compound, symmetry, case, functional, remark, EA [eV]
orthorhombic At, Cmce, "freestanding sheet, 2 layers thick", HSE12s, -, 4.80
rhombohedral Sr2YSbO6, R-3, "(11-20) surface, 5.9 Å thick film", HLE16, -, 3.52
monoclinic NiS2 (nickel sulfide), P21/c, "freestanding sheet, 1-layer", vdW-DF3-opt2, -, 4.57
orthorhombic InGa4PAs4, Imm2, "(010) surface, 8.1 Å thick film", HSE06, -, 3.74
orthorhombic GaAlAsSb, Pmm2, "(010) surface, 14.6 Å thick film", HISS, -, 4.06
monoclinic ScInZnSe3 (scandium indium zinc selenide), P21/m, "(100) surface, 14.6 Å thick film", PBEsol, -, 4.04
monoclinic Li3Tl2Br5 (lithium thallium bromide), C2/m, "(010) surface, 8.3 Å thick film", r²SCAN, -, 2.45
orthorhombic FrCuO (francium copper oxide), Cmcm, "(100) surface, 15.2 Å thick film", r2SCAN+D4, -, 1.42
monoclinic HfZrS2Se2, P21/m, "freestanding sheet, 2 layers thick", r2SCAN+D3(BJ), "doubtful: the k-points may have missed a band edge, or a crossing of bands", 5.16
orthorhombic SrPb2F6 (strontium lead fluoride), Immm, "(001) surface, 6.2 Å thick film", PBEsol, -, 2.19
tetragonal CdCN2, I-42d, "(110) surface, 10.3 Å thick film", HSE06, -, 3.20
rhombohedral SrS2O6, R3, "freestanding sheet, 2 layers thick", N12-SX, -, 1.61
trigonal BaVAsO6, P312, "(11-20) surface, 10.0 Å thick film", HSE06, -, 4.49
orthorhombic MgHgZnS3 (magnesium mercury zinc sulfide), Imm2, "(010) surface, 8.0 Å thick film", SCAN, -, 4.17
monoclinic PbGeI4, C2/m, "freestanding sheet, 3 layers thick", r2SCAN+rVV10, -, 3.81
rhombohedral RbTlI2 (rubidium thallium iodide), R-3m, "(10-10) surface, 5.8 Å thick film", N12-SX, doubtful: a label or description may not fit the structure that was computed, 2.23
BiBO3, P21/c, "(001) surface, 7.9 Å film", LDA, -, 2.75
Ag2SiAs2, I-42d, "(110) surface, 12.0 Å film", LDA, -, 4.26
tetragonal AgZnAsO4, I-4, "(100) surface, 7.5 Å thick film", PBEsol, -, 5.44
MgCd2S3 (magnesium cadmium sulfide), -, "thin (10-10)-oriented layer, slab thickness ca. 10 Å, Miller indices {211} in the underlying cubic lattice, Mn substitution at the outermost Cd positions", PBEsol, -, 4.53
rhombohedral LiSbF6, R-3, "(10-10) surface, 4.5 Å thick film", r2SCAN+D3(BJ)-ATM+SOC, -, 6.40
YSeO3F, P21/m, "(010) surface, 7.0 Å film", HSE06, -, 1.76
ordered GeS0.5Se0.5, -, freestanding sheet, PBEsol, -, 3.40
orthorhombic ordered MgS0.5Se0.5, Pmmn, "(100) surface, 7.5 Å thick film", r²SCAN, -, 3.27
ZrBrCl, R3m, "sheet, 4 layers", r²SCAN, doubtful, 4.05
In2TeSe, Cm, "sheet, 2 layers", MGGAC, doubtful, 3.78
triclinic HfZr2S3Te3, P1, "freestanding sheet, 1-layer", HSE06+D3(BJ), -, 4.86
MgCdZnTe3 (magnesium cadmium zinc telluride), -, "thin (010)-oriented layer, ≈9-Å-thick layer, indices in the ordered crystal's lattice basis", PBEsol, -, 3.54
rhombohedral Sr2SbBr, R-3m, "(11-20) surface, 11.9 Å thick film", LAK, -, 2.79
monoclinic GeO2, C2/m, "(001) surface, 6.0 Å thick film", SOGGA, -, 5.32
trigonal RbHgTlCl6 (rubidium mercury thallium chloride), P312, "(11-20) surface, 13.6 Å thick film", PBEsol, -, 5.10
cubic Cs2SeCl6, Fm-3m, "(110) surface, 3.6 Å thick film", MS0, -, 3.32